Simulation summary

PdPtGe2 (space group Pmc2_1, orthorhombic) (1/1 superlattice) was studied in optB88-vdW, where its density of states within about 0.4 eV of the Fermi energy equals 0.311 states/eV per atom.
ordered Zr0.5Ti0.5Ge (space group Amm2, orthorhombic) was studied in DFT (LDA), where its density of states within about 0.4 eV of the Fermi energy equals 0.507 states/eV per atom.
AgSn (space group R-3m, rhombohedral) was studied in DFT (PBEsol), where its density of states within about 0.4 eV of the Fermi energy equals 0.324 states/eV per atom.
TaNbCN (space group Pmm2, orthorhombic) (2/2 superlattice) was studied in DFT (PBEsol), where its density of states within about 0.4 eV of the Fermi energy equals 0.480 states/eV per atom.
Within revTPSS, Ti4P2IBr (space group P-6m2, hexagonal) (1/1 superlattice) is found to have a density of states within about 0.4 eV of the Fermi energy of 0.493 states/eV per atom.
YbTlSSe (space group R3m, rhombohedral) was studied in DFT (r2SCAN), where its density of states within about 0.4 eV of the Fermi energy equals 1.279 states/eV per atom.
Within DFT (LDA), TaWSe2S2 (space group P3m1) (4 + 4 superlattice) (remark: doubtful) is found to have a density of states within about 0.4 eV of the Fermi energy of 0.371 states/eV per atom.
Within DFT (PBEsol), A15 Nb3Sb is found to have a density of states within about 0.4 eV of the Fermi energy of 0.611 states/eV per atom.
Within DFT (PBE), B4N2AsP (space group R3m, rhombohedral) (2/2 superlattice) is found to have a density of states within about 0.4 eV of the Fermi energy of 0.049 states/eV per atom.
VCo3 (space group I4/mmm) was studied in DFT (PBE), where its density of states within about 0.4 eV of the Fermi energy equals 1.159 states/eV per atom, its spin polarization near the Fermi level equals -23.25 % and its largest local spin magnetic moment μ_spin equals 1.008 Bohr magnetons.
Within BLYP, MnAlSi (space group P4/nmm) is found to have a density of states within about 0.4 eV of the Fermi energy of 0.528 states/eV per atom, a spin polarization near the Fermi level of -44.76 % and a largest local spin magnetic moment μ_spin of 1.539 Bohr magnetons.
Within DFT (r2SCAN), NiAs-type NiBi is found to have a density of states within about 0.4 eV of the Fermi energy of 0.623 states/eV per atom.
HfTiCN (space group P3m1, trigonal) (3/3 superlattice) was studied in RPBE, where its density of states within about 0.4 eV of the Fermi energy equals 0.284 states/eV per atom.
VWSi2C4 (space group P3m1, trigonal) (1/1 superlattice) was studied in SCAN, where its density of states within about 0.4 eV of the Fermi energy equals 0.419 states/eV per atom.
Within DFT (PBEsol), ordered Hf0.5Zr0.5N (space group C2/m, monoclinic) is found to have a density of states within about 0.4 eV of the Fermi energy of 0.318 states/eV per atom.
Ti2NbVCr2N6 (space group P3m1) (1 + 1 superlattice) was studied in DFT (r2SCAN), where its density of states within about 0.4 eV of the Fermi energy equals 0.448 states/eV per atom, its spin polarization near the Fermi level equals 26.26 % and its largest local spin magnetic moment μ_spin equals 2.362 Bohr magnetons.